{"compound": "PtSe2 monolayer on a polar CuGaP2Se6 monolayer", "system": "√3×√3 on 1×1 cells, rotated by 30°, the polar layer strained to fit, the polar layer's dipole away from PtSe2, which lies on its side without the Cu", "method": "rev-vdW-DF2 with spin-orbit coupling", "remark": "not checked against measurements", "valence band maximum relative to the vacuum above (at 0.67 of the way from Γ to M in the supercell's folded zone) [eV]": -5.647, "layer 1 contribution to the VBM (layers counted from the bottom) [%]": 17, "layer 2 contribution to the VBM (layers counted from the bottom) [%]": 83, "energy of the conduction band bottom at the supercell zone center relative to the top-side vacuum [eV]": -5.269, "fraction of the CBM probability density in layer 1 from the bottom [%]": 91, "fraction of the CBM probability density in layer 2 from the bottom [%]": 9}
{"compound": "cubic CoSi2 (cobalt disilicide)", "space_group": "Fm-3m", "system": "cleavage fracture on a (111) plane decorated with Ru_Co substitutional defects, fluorite-type structure, 2.05 Ru per nm² or 1 per 4 primitive cells of the plane, neutral cell, cut between atomic planes 1.53 Å apart, with Si outermost on both sides", "method": "r2SCAN meta-GGA", "rigid-body separation energy E_sep at a crack opening of 2.2 Å [J/m2]": 3.172, "unrelaxed cleavage energy at full separation [J/m2]": 3.352}
{"compound": "nickel substituting for tungsten next to one hydrogen adatom in free-standing monolayer 2H-WS2", "method": "rev-vdW-DF2", "remark": "a lower bound, as the guest's own compounds aren't counted; not checked against measurements", "formation energy when neutral (W-rich, with Ni from fcc Ni and H from H2 gas) [eV]": 4.01, "formation energy when neutral (S-rich, with Ni from fcc Ni and H from H2 gas) [eV]": 1.52}
{"compound": "F on O's site in amorphous In-Zn oxide (In:Zn = 2:1)", "system": "at an O site originally bonded to In at 2.07 Å, In at 2.15 Å, In at 2.23 Å, In at 2.52 Å", "method": "r2SCAN meta-GGA", "remark": "a learned potential made the glass; not checked against measurements; one site in one model", "Fermi level, counted upwards from the conduction band minimum, at which the ion takes two electrons and parts into a neutral O vacancy and a distant ion (charge +1) [eV]": 0.84}
{"compound": "β-Si3N4(10-10) with NH2 and NH coverages of 4.5 and 4.5 nm⁻²", "system": "etch step (*N)3SiF + H2O(g) → (*N)2SiF(OH) + *NH (H2O breaking the Si-N back bond), 1.32 nm² cell", "method": "rev-vdW-DF2//r²SCAN+rVV10", "remark": "not checked against measurements", "reactant adsorption energy (negative if bound) [eV]": -0.65, "reaction energy ΔE at the best site identified (product minus isolated reactants) [eV]": -0.35}
{"compound": "corundum (alumina)", "system": "interstitial O paired with Si replacing Al (O_{i}–Si_{Al}), charge 0, spin 1/2, about C1 symmetry, nucleus: O with 1 Si at 1.70 Å and 3 Al at 1.90 to 2.02 Å, 2.08 Å from the atom with the most spin", "method": "HSE06 hybrid DFT", "remark": "this charge is never the stable one", "¹⁷O hyperfine coupling (A_xx + A_yy + A_zz)/3 [MHz]": -41.7, "¹⁷O dipolar hyperfine coupling T (A∥ = a_iso + 2T) [MHz]": -7.48, "¹⁷O quadrupole coupling constant [MHz]": 2.22, "EFG asymmetry parameter η": 0.85, "Voronoi atomic spin population ρ [electrons]": 0.042, "local s-channel spin population (PAW-sphere projection) [electrons]": 0.005}
{"compound": "gas-phase ion-pair formation e⁻ + Mo(CO)(PMe3) → Mo(PMe3)⁻ (as loosely held pieces) + CO⁺ + e⁻", "method": "B2GP-PLYP-D3(BJ)//ωB97X-D3(BJ)", "remark": "not checked against measurements; spin-contaminated", "thermochemical threshold at 0 K [eV]": 15.74}
{"compound": "anatase cell of 16 TiO2 units with 1 In and 1 V occupying Ti positions", "system": "lowest arrangement found, stress-free, space group P1, the ideal anatase cell's axes a ≤ b, single domain at 0 K and fixed strain", "method": "DFT-LDA", "remark": "the same calculation in r2SCAN+rVV10 missed its lab check; the cell is polar, so this may be a frozen ferroelectric's response", "orientationally averaged static dielectric constant": 48.0, "ε_s along a": 69.8, "b-axis static k value": 44.9, "static dielectric constant along c": 29.2}
{"compound": "reaction Al(C2H5)(Cp)* → Al(C2H5)* + (Cp)* on Al-terminated D023-ZrAl3(110)", "method": "r²SCAN+rVV10//rev-vdW-DF2", "remark": "the same calculation in rev-vdW-DF2 missed its lab check; no saddle, as the path falls straight to the products; the top lies below the separated reactants or products", "activation energy along the proposed path, from the adsorbed reactant [eV]": -0.10}
{"compound": "bare Rh(111) surface", "system": "band of the symmetric Rh-Al stretch of Al bonded to two C and three Rh (mixed with the motion of the slab's own bonds; one mode per cell) at the reacting site after the step AlMe3 → AlMe2* + Me*, 1.0 nm² cell", "method": "r²SCAN+rVV10", "remark": "not checked against measurements; the product may have lower forms", "surface-normal component of the infrared intensity per cell [km/mol]": 3.4}
{"compound": "Ga-Zn-O in the amorphous phase (Ga:Zn at. ratio 1:5)", "system": "O atom (bonded to 4 Zn at 2.01 to 2.06 Å), defect-free, quenched sample 4", "method": "r2SCAN meta-GGA", "remark": "such values missed their lab check; a learned potential made the glass", "oxygen-17 quadrupolar coupling C_Q [MHz]": -1.93, "EFG asymmetry parameter η": 0.66}
{"compound": "In-Ga-O in the amorphous phase (In:Ga at. ratio 2:1)", "system": "Ga atom (with a share of the trapped electrons; neighbours O at 1.86, 1.90, 2.04 and 2.17 Å; nearest metal In at 2.71 Å; 1.86 Å from the defect) at an O vacancy with one H 2.8 Å away (charge -1; as H on metal; the missing O was bonded to 2 In and 2 Ga; the metals nearest to the vacant site are In at 1.8 Å, Ga at 1.9 Å, In at 2.2 Å, Ga at 2.5 Å and Ga at 3.6 Å)", "method": "LAK on r²SCAN geometries", "remark": "such values missed their lab check; a learned potential made the glass; metals trap two of the electrons, and in HSE06 such forms are almost never as stable as charge +1; includes a lasting rearrangement of the glass", "⁷¹Ga C_Q [MHz]": -19.5, "EFG asymmetry parameter η": 0.77}
{"compound": "luzonite Ga3AlAs4", "space_group": "P-43m", "system": "Ru on Al's site, an ordered alloy", "method": "r²SCAN with HSE06 band edges", "remark": "less sure for a partly filled d or f shell; a charge may not be stable", "trap level E_t − E_v (1-/2-) [eV]": 1.60, "trap depth E_c − E_t (1-/2-) [eV]": 0.08}
{"compound": "N(CH3)2/RuAl(110) with mixed Al/Ru termination", "method": "rev-vdW-DF2", "d(H_ads–Ru_surf), shortest [Å]": 1.95, "d(N_ads–Al_surf), shortest [Å]": 1.97, "d(N_ads–Ru_surf), shortest [Å]": 2.22, "longest C-H bond length in the adsorbate [Å]": 1.13, "longest C-N bond length in the adsorbate [Å]": 1.48}
{"compound": "In-Ga-O in the amorphous phase (In:Ga at. ratio 3:1)", "system": "In atom (bonded to 5 O; 2.59 Å from the defect) at interstitial H (charge +1; as a hydroxyl; nearest metals In at 2.4 Å, In at 2.6 Å, Ga at 2.8 Å, In at 2.8 Å and In at 3.0 Å)", "method": "r2SCAN meta-GGA", "remark": "such values missed their lab check, which had only other elements; a learned potential made the glass; includes a lasting rearrangement of the glass", "¹¹⁵In quadrupolar coupling constant C_Q [MHz]": -178, "EFG asymmetry parameter η": 0.76}
{"compound": "a free-standing (011) film of 12 cation layers cut from polar orthorhombic (Pca21) ZrO2", "system": "polar axis c, bare", "method": "r²SCAN+rVV10", "remark": "not checked against measurements; includes the effect of the field from its faces' net charge; it may have no barrier to the lower form; only metastable", "excess normal force per unit width per face along the 5.27 Å cell edge (positive in tension) [N/m]": -1.83, "excess in-plane normal force per unit width per face perpendicular to the 5.27 Å cell edge (positive in tension) [N/m]": 1.82, "per-face excess shear stress magnitude along the 5.27 Å cell vector [N/m]": 0.49}
{"compound": "In-Ga-O in the amorphous phase (In:Ga at. ratio 1:1)", "system": "O atom (bonded to 1 In and 2 Ga; to 2 In and 1 Ga without the defect; 1.79 Å from the defect) at an O vacancy (charge +2; the missing O was bonded to 1 In and 2 Ga; nearest metals Ga at 2.1 Å, In at 2.3 Å, Ga at 2.4 Å, Ga at 3.0 Å and In at 3.5 Å)", "method": "r2SCAN meta-GGA", "remark": "such values missed their lab check; a learned potential made the glass", "oxygen-17 quadrupolar coupling C_Q [MHz]": 5.03, "EFG asymmetry parameter η": 0.74}
{"compound": "a-InGaZnO (In:Ga:Zn = 2:3:1)", "system": "Ga atom (bonded to 5 O; 2.50 Å from the defect) at an O vacancy with one H 6.0 Å away (charge -1; as H on metal; the missing O was bonded to 1 In and 2 Ga; the metals nearest to the vacant site are In at 2.0 Å, Zn at 2.3 Å, Ga at 2.5 Å, Ga at 3.0 Å and In at 3.1 Å)", "method": "r2SCAN meta-GGA", "remark": "such values missed their lab check; a learned potential made the glass; it may ionize in a larger cell; metals trap two of the electrons, and in HSE06 such forms are almost never as stable as charge +1", "⁷¹Ga C_Q [MHz]": 14.4, "EFG asymmetry parameter η": 0.39}
{"compound": "amorphous Al2O3 film on amorphous SiO2", "system": "O atom (bonded to 3 Al at 1.75 to 1.82 Å; 3.5 Å from the defect's centre; 3.4 Å into the amorphous Al2O3 from the interface) at an O vacancy with added 2 H (charge +2; 0.4 Å into the amorphous Al2O3 from the interface) in a stack", "method": "HSE06 ΔSCF", "remark": "atoms' shifts narrowly missed their lab check; one small model of the interface; includes a wider rearrangement of the stack", "O 1s BE shift vs. the same atom without the defect [eV]": 1.97}
{"compound": "OH-terminated 4H-SiC(0001) with one OH per surface Si", "system": "reaction O-H* + ZnEt2 → O-ZnEt* + C2H6 (first ligand exchange), 0.98 nm² cell", "method": "HSE06-D3(BJ)//r²SCAN+rVV10 with a CCSD(T) cluster correction", "remark": "r2SCAN+rVV10 missed its lab check on barriers; on the hexagonally stacked one of this polytype's two terraces", "intrinsic activation energy (adsorbed state to transition state) [eV]": 0.61, "relative energy of the TS (separated reactants = 0) [eV]": 0.04, "reverse barrier from the adsorbed products [eV]": 2.22, "overall ΔE‡ including the desorption step (greatest rise from any state to any that follows it) [eV]": 0.61}
{"compound": "Mo(110)/m-HfO2(010)/Mo(110) stack with 5.6 extra O atoms per nm²", "system": "O atom (bonded to 2 Hf at 2.00 to 2.07 Å and 1 Mo at 2.20 Å; 2.8 Å from the defect's centre; 2.0 Å into the monoclinic HfO2(010) from the electrode's outer plane) at Si on Mo's site (0.4 Å into the electrode from the electrode's outer plane) in a stack", "method": "r²SCAN ΔSCF", "remark": "atoms' shifts narrowly missed their lab check; one small model of the interface; includes a wider rearrangement of the stack; the shift's zero is unsure by a few tenths of an eV", "O 1s BE shift (zero at the mean line of defect-free monoclinic HfO2(010), 3–5.5 Å from the metal) [eV]": -0.97}
{"compound": "InGaZnO4 (amorphous, surface OH: 6.9 nm⁻²)", "system": "band of the Si-Cl stretch of Cl bonded to Si (mixed with the skeletal bend at Si bonded to Cl, two O and Si; the lower in wavenumber of 2 such; one mode per cell) at the reacting site after the step O-H* + O-Si(SiCl3)Cl2* → (O)2Si(SiCl3)Cl* + HCl (earlier: Si2Cl6 binds at O-H and loses Cl as HCl; SiCl3 = trichlorosilyl), 1.2 nm² cell", "method": "rev-vdW-DF2", "remark": "one small patch, and a learned potential made the glass; the product may have lower forms", "d_avg of the bonds involved in the stretching mode [Å]": 2.127}
{"compound": "a Ga dangling bond (backed by three N) with Ge in place of the Ga near the interface of Si3N4 on the polar faces of Al0.25Ga0.75N", "system": "0.6 Å into the Al0.25Ga0.75N from interface 1, the metal face, (0001), of Al0.25Ga0.75N against Si3N4", "method": "TASK", "remark": "one site in one model; the same calculation in HSE06 missed its lab check", "defect transition level (+2/+1) above E_V of Al0.25Ga0.75N [eV]": 0.85, "defect transition level (+1/0) above E_V of Al0.25Ga0.75N [eV]": 1.23}
{"compound": "aqueous cleavage of the Si-O bond of Si(OH)3-OB(OH)3⁻ (a cluster model of borosilicate glass) by water (helped by NH3)", "system": "3 further explicit waters, etchant at 1 mol/L, associative path", "method": "PBE0-D3(BJ)/SMD//B3LYP-D4", "remark": "this method missed its lab check", "Gibbs energy change ΔG for forming the prereaction complex from the separated reactants at 25 °C [kJ mol⁻¹]": 20.5, "ΔG at 25 °C from the separated reactants to the first transition state (Si–O bond formation with hydrogen transfer) [kJ mol⁻¹]": 64.3, "relative Gibbs energy of intermediate 1 (adduct, 25 °C, separated reactants = 0) [kJ mol⁻¹]": 61.5, "relative Gibbs energy of the adduct INT2 (25 °C, separated reactants as zero) [kJ mol⁻¹]": 46.8, "Gibbs free energy of TS3 (Si-O bond cleavage) relative to the separated reactants at 25 °C [kJ mol⁻¹]": 54.7, "Gibbs free energy of the product complex relative to the separated reactants at 25 °C [kJ mol⁻¹]": 10.9}